Calculated properties

We ran HSE06 on a scandium-for-hafnium substitution (Sc_Hf) in orthorhombic hafnia [Pca21, #29] (charge 0, spin 1/2, about C1 symmetry, nucleus: Hf with 7 O at 2.03 to 2.24 Å, 2.24 Å from the atom with the most spin) (remark: a lower, rearranged state exists; the electron may be partly the host's own) and found that its site spin magnetisation (Voronoi-cell integration) is -0.010 electrons, its p-orbital spin population in the atom's PAW sphere is -0.001 electrons and its d-projected spin magnetization within the atom's PAW sphere is -0.010 electrons.